- FeCo4Ga3 (space group P4/mmm): PBEsol+SOC net magnetization 0.66 μB/atom
- Fe6SnGe (space group P4/mmm): PBEsol net magnetization 1.58 μB/atom
- FePtCo (space group Imm2, No. 44): LDA net magnetization 1.54 μB/atom
- Co$_2$Ti$_2$Dy (space group Fmmm, No. 69): r²SCAN (remark: doubtful: the cell isn't fully relaxed) net magnetization 1.03 μB/atom